Simulation summary

a zero-bias junction of w-GaN(0001) with N-terminated HfN(111) on both sides (monodomain ferroelectric 8 cation layers thick, rocksalt-structured HfN strained to be commensurate with it, sharp interfaces) was studied in RPBE on r2SCAN+rVV10 geometries (remark: not checked against measurements; an electrode reconstructed; sensitive to the k-mesh; a band edge is near the Fermi level in r2SCAN+rVV10, so carriers may spill into the film), where its internal electric field along the film normal (positive along the polarization) equals 1.9 MV/cm.